DFT results

With DFT (LDA), we obtain for a (110) film of InP (about 10 Å thick, with N for the outermost P) a conduction band minimum below the vacuum level of 4.96 eV.
Calculations on NiCu2Al [R3m] with DFT (PBEsol) yield a density of states N(E) averaged over approximately EF ± 0.2 eV of 0.447 states/eV per atom, an average Fermi velocity of 5.345 10⁵ m/s, a G_Hill of 58.75 GPa, a polycrystalline Young's modulus (Hill) of 156.5 GPa, an elastic stiffness c11 of 240.8 GPa and an elastic stiffness c12 of 110.2 GPa.